First-principles data

| compound | symmetry | case | theory | computed band gap [eV] |
|---|---|---|---|---|
| ScAl2CNO | R-3m | - | HSE06 | 1.10 |
| ScIn₂AlN₄ | R3m, rhombohedral | +1% biaxial strain in the (0001) plane | WC | 1.51 |